First-principles data

B2GP-PLYP-D3(BJ)//ωB97X-D3(BJ) gives FeOF → FeO + F (gas phase) (remark: not checked against measurements; the double hybrid and the other functionals disagree; a ground state's spin is unsure) a bond strength (BDE, 0 K) of 5.65 eV.
r2SCAN+rVV10 gives an unsupported 3-cation-layer Hf₀.₅Zr₀.₅O₂ (111) slab cleaved from the monoclinic P21/c phase (Hf and Zr ordered on alternate planes, bare slab with its in-plane cell relaxed, areas taken before relaxation) (remark: not checked against measurements) a lower principal in-plane strain from the bulk's lattice (positive if tensile) of -3.91 %, a higher principal in-plane strain from the bulk's lattice (positive if tensile) of -0.37 % and an energy gained by relaxing the in-plane lattice of 53.3 meV per cation.
PBE0-D3(BJ)//ωB97X-D3(BJ) predicts that the gas-phase dissociative electron attachment e⁻ + SbHMe → SbMe + H⁻ (remark: not checked against measurements) has a 0 K thermochemical threshold energy of 1.97 eV.
rev-vdW-DF2 gives solid Al(PEt3)Cl3 (P21/c molecular solid, 4 f.u. in each primitive cell, hypothetical packing borrowed from the analogous gallium compound) a dens. of 1.361 g/cc and a length of the crystallographic unique axis of 12.757 Å.
r2SCAN + Boltzmann transport with a constant relaxation time predicts that NiAs-type rhodium monotelluride (relaxed using the r2SCAN functional) (remark: this method missed its lab check on Hall coefficients for a constant mean free path; the mean Hall coefficient's sign depends on the scattering that is assumed) has an ordinary low-field Hall coefficient R_H for B ∥ a at 295 K (negative for electrons) of 0.770 ×10⁻¹⁰ m³/C, a low-field ordinary R_H (295 K, H ∥ c) of -1.44 ×10⁻¹⁰ m³/C and a directionally averaged low-field Hall coefficient R_0 at T = 295 K of 0.035 ×10⁻¹⁰ m³/C.
r2SCAN+rVV10 gives layered hexagonal (held flat) GaN with Mg on 12.5% of the cation sites and Si on 12.5% of the cation sites (stress-free, one quasi-random Ga36Mg6Si6N48 cell) a CN_eff(N) of 3.7 and a mean bond length around N of 1.934 Å.
r2SCAN predicts that an In atom (bonded to 5 O; 3.35 Å from the defect) at interstitial H (charge -1; as a hydroxyl; nearest metals Ga at 2.7 Å, In at 2.8 Å, In at 2.8 Å, Zn at 2.9 Å and In at 2.9 Å) in InGaZnO₄ in the amorphous state (remark: not checked against measurements; a learned potential made the glass; it may ionize in a larger cell; metals trap two of the electrons, and in HSE06 such forms are almost never as stable as charge +1; without the cell's charged background, about 0.2 eV higher per unit of positive charge; with the core hole its sign may differ) has an In 1s binding energy shift without final-state effects, relative to the In average in the defect-free film of -0.03 eV and an initial-state In 1s core-level binding energy shift relative to the same atom in the defect-free structure of -0.36 eV.
r2SCAN on r2SCAN+rVV10 geometries gives a Cl atom (bonded to Ti of the surface; one of 2 alike) of reacted Cl2 (split into 2 × Cl (on Ti)) on clean TiN(100) surface (coverage 0.86 × 10¹⁴ cm⁻²) (remark: other products may be lower) a Bader atomic charge q(Cl) in the electronic ground state of -0.67 e, a Q_Bader of Cl (final state, incl. core-hole charge) of 0.00 e and a ΔN_Bader of the adsorbate (core-hole state minus ground state, overestimates charge transfer) of 0.39.
r2SCAN+rVV10 gives the C_Se/V_Se complex (vacancy on the opposite side of the layer) in free-standing monolayer 2H-WSe₂ (remark: a lower bound, as the guest's own compounds aren't counted; not checked against measurements) a charge-neutral formation energy, W-rich limit, C from graphite of 3.12 eV and a charge-neutral formation energy, Se-rich limit, C from graphite of 4.74 eV.
HSE06 on r2SCAN+rVV10 geometries predicts that AlN (wurtzite, P6_3mc) ((0001)-oriented film, +3% biaxial strain) (remark: this method missed its lab check) has a computed bandgap energy of 4.99 eV.
HSE06 gives O on Ge's site in diamond-cubic Ge in Fd-3m (in its lowest form at each charge) a variation in defect formation energy with Fermi level at the top of the valence band, charge state -1, isotropic volume change of -1.5% of -84 meV, a variation in defect formation energy with Fermi level at the top of the valence band, charge state -1, isotropic volume change of +1.5% of 70 meV, a strain-induced change in formation energy of the defect in charge state -1 with the Fermi level at the valence band maximum, most favourable orientation, (001) biaxial strain of -2% of -580 meV, a strain-induced change in formation energy of the defect in charge state -1 with the Fermi level at the valence band maximum, most favourable orientation, (001) biaxial strain of +2% of -217 meV, a change in defect formation energy at -1% strain under uniaxial stress along [110] for charge state -1, most favorable orientation, Fermi level at the VBM of -212 meV and a change in defect formation energy at +1% strain under uniaxial stress along [110] for charge state -1, most favorable orientation, Fermi level at the VBM of -52 meV.
r2SCAN+rVV10 predicts that In-doped wurtzite AlN with In on 25% of cation sites, filling adjacent (0001) planes one after another (Al₃₆In₁₂N₄₈ supercell, cell shape and volume relaxed to zero stress) has an average Born effective charge of In perpendicular to the c axis of 2.74 e, a mean Z*_33 of In (3 ∥ c) of 2.27 e, an average Born effective charge of Al perpendicular to the c axis of 2.53 e, a mean Z*_33 of Al (3 ∥ c) of 2.93 e, an average Born effective charge of N perpendicular to the c axis of -2.58 e and a mean Z*_33 of N (3 ∥ c) of -2.76 e.